Computed values

crystal, symmetry, theory, result
tetragonal AgCuCdSiSe4, #82, HSE06+SOC, undoped Seebeck coefficient with scattering by density of states (900 K) -730 μV/K
hexagonal ordered InTe0.5Se0.5, #187, r²SCAN+rVV10, "rms displacement at 298 K (In, c) 0.145 Å; rms displacement at 298 K (In, perpendicular to c) 0.124 Å; rms displacement at 298 K (Te, c) 0.149 Å; rms displacement at 298 K (Te, perpendicular to c) 0.117 Å; rms displacement at 298 K (Se, c) 0.138 Å; rms displacement at 298 K (Se, perpendicular to c) 0.113 Å"